HfO2 (Pca21), vacancy of O next to a vacancy of O, in its lowest form at each charge by DFT-r2SCAN (remark: not checked against measurements) -> lowest principal value of the elastic dipole (positive if it expands the crystal) (charge -2, Fermi level at the valence band top) -9.8 eV, middle principal value of the elastic dipole (positive if it expands the crystal) (charge -2, Fermi level at the valence band top) 4.0 eV, highest principal value of the elastic dipole (positive if it expands the crystal) (charge -2, Fermi level at the valence band top) 5.7 eV
4H-SiC, P–H defect pair (P_{Si}–H_{i}), energetically preferred configuration in each charge state by DFT-r2SCAN (remark: the pair may not be bound; not checked against measurements) -> lowest principal value of the elastic dipole (positive if it expands the crystal) (charge +2, Fermi level at the valence band top) -5.3 eV, middle principal value of the elastic dipole (positive if it expands the crystal) (charge +2, Fermi level at the valence band top) 0.8 eV, highest principal value of the elastic dipole (positive if it expands the crystal) (charge +2, Fermi level at the valence band top) 5.1 eV